Computed values

Compound & Theory & Valence offset (film less substrate) [eV] & Conduction offset (film less substrate) [eV] \\
\hline
Mg3Nb6O11(10-10)/BaTe2(101) & r²SCAN+rVV10 with HSE06 band edges & -0.68 & -0.57 \\